formula & symmetry & system & functional & remark & result & measured \\
\hline
orthorhombic PbMg$_{3}$Se$_{2}$Te$_{2}$ & Amm2 & - & PET-MAD-S 1.6 (machine-learned potential) & - & lowest optical phonon at the zone centre (negative if imaginary) 27.94 cm⁻¹ & - \\
alpha-SrSiO$_{3}$ & C2/c & - & GGA-PBEsol & - & lowest optical phonon at the zone centre (negative if imaginary) 85.62 cm⁻¹; mean electronic relative permittivity 2.815; long-wavelength refractive index (mean over directions) 1.678 & refractive index = 1.599 (at 589 nm, least principal value) \\
BiSbAlS4Cl & Cm & - & SevenNet-l3i5+D3(BJ) (machine-learned potential) & - & lowest optical phonon at the zone centre (negative if imaginary) 38.98 cm⁻¹ & - \\
rhombohedral BaRuPb$_{2}$O$_{6}$ & R-3 & - & SevenNet-l3i5 (machine-learned potential) & - & lowest optical phonon at the zone centre (negative if imaginary) 68.56 cm⁻¹ & - \\
hexagonal Hf$_{4}$GeC$_{2}$S & P-6m2 & - & PET-OMat-S (machine-learned potential) & - & lowest optical phonon at the zone centre (negative if imaginary) 65.52 cm⁻¹ & - \\
VFeB2 & Amm2 & at 10 GPa & HSE06 & doubtful & lowest optical phonon at the zone centre (negative if imaginary) 240.7 cm⁻¹ & - \\
trigonal Ge$_{3}$S$_{3}$SeTe$_{2}$ & P31m & - & rVV10 & - & lowest optical phonon at the zone centre (negative if imaginary) -63.83 cm⁻¹ & - \\
SrMg2H6 & P-31m & -2.25% biaxial strain in the (11-20) plane, other dimensions held & LDA & - & lowest optical phonon at the zone centre (negative if imaginary) -115.8 cm⁻¹ & - \\
rhombohedral BeHg$_{2}$Zn$_{2}$S$_{5}$ & R3m & - & GGA-PBEsol & - & lowest optical phonon at the zone centre (negative if imaginary) 22.84 cm⁻¹ & - \\
cubic MgYScAl & F-43m & - & LDA & - & lowest optical phonon at the zone centre (negative if imaginary) 188.9 cm⁻¹ & - \\
monoclinic Ag$_{2}$In$_{2}$STe$_{3}$ & C2 & external pressure of 1.5 GPa & SevenNet-l3i5 (machine-learned potential) & - & lowest optical phonon at the zone centre (negative if imaginary) 28.01 cm⁻¹ & - \\
monoclinic Ni$_{2}$TaPO$_{7}$ & Cm & - & r²SCAN & not the ground state & lowest optical phonon at the zone centre (negative if imaginary) 85.84 cm⁻¹ & - \\